Calculated properties

reaction Ru(chd)(CO)3* + O* → Ru(CO)3* + cyclo[CH(O)CH2CH2CHCHCH]* on Ru(0001) precovered with 7.5 O per nm², 1.59 nm² cell, chd: 1,3-cyclohexadiene
functional: optB88-vdW//rev-vdW-DF2
remark: the same calculation in rev-vdW-DF2 missed its lab check on clean surfaces' barriers; the barrier may be too high, as the path starts above the reactants' lowest state; only an estimate, as no saddle converged
activation barrier with respect to the separately adsorbed reactants: 3.19 eV

surface reaction CH2C(C)O* + O* ⟶ CHC(C)O* + OH* on the Mo(111) slab
functional: rev-vdW-DF2
remark: this method missed its lab check; the barrier may be too low, as DFT didn't follow the whole path
activation barrier with respect to the separately adsorbed reactants: 1.30 eV